First-principles data

1. ScZr5 (Amm2): r²SCAN bulk modulus K 87 GPa
2. ZrBeSi (P63/mmc): r²SCAN bulk modulus K 145 GPa
3. Nb5Mo4Pd (P4/mmm): r²SCAN bulk modulus K 215 GPa
4. Cu2ZnO4 (I4_1/a): r²SCAN bulk modulus K 146 GPa
5. YAgF4 (P4/mmm): r²SCAN bulk modulus K 88 GPa
6. Y8CoIn3 (P63mc): r²SCAN bulk modulus K 55 GPa
7. BeSnAsP (Cc): r²SCAN bulk modulus K 73 GPa
8. UB2C (R-3m): r²SCAN bulk modulus K 179 GPa
9. Ba2YCu4O8 (Cmmm): r²SCAN bulk modulus K 118 GPa [experimental value: bulk modulus = 120 GPa (adiabatic)]
10. Nb2Pt9Cu (P4/mmm): r²SCAN bulk modulus K 256 GPa
11. Ti3Mn2Rh (P4/mmm): r²SCAN bulk modulus K 162 GPa
12. ordered Ba0.5Sr0.5Ga2O4 (P-31m): r²SCAN bulk modulus K 101 GPa
13. Pr3Si2O8Cl (C2/c): r²SCAN bulk modulus K 114 GPa
14. CsEuBi (P4/nmm): r2SCAN+rVV10 bulk modulus K 16 GPa
15. Ba8Ge2P (C2/m): r²SCAN bulk modulus K 16 GPa
16. ordered Ta0.2Nb0.8 (I4/m): r²SCAN bulk modulus K 181 GPa